| crystal | space group | case | method | calculated energy band gap [eV] |
|---|---|---|---|---|
| Sc2SbS | R-3m | - | GAM | 0.0 |
| CrTaZrC | P-6m2 | - | LDA | 0.0 |
| HgCd4Te2Se3 | Cm | +1.5% biaxial strain parallel to (100) | HSE06 | 0.5 |
| Zr2TiNi2Si3 | Cmc21 | - | r2SCAN | 0.0 |